{"compound": "vacuum-separated HfO2 (111) slab containing 3 cation planes and constructed from the non-centrosymmetric orthorhombic structure (space group Pca2_1)", "system": "polar axis: c, substitution: O → 2 F, substitutions per face per cell: 4, cell area: 45 Å², face labels: by as-cut polarization", "method": "r2SCAN+rVV10", "remark": "not checked against measurements; the film left that phase as it relaxed, and what it became depends on the search", "mean bond length of O bound to 3 cations (at the polarization's negative face) [Å]": 2.06, "mean Bader charge of O bound to 3 cations (at the polarization's negative face) [e]": -1.25}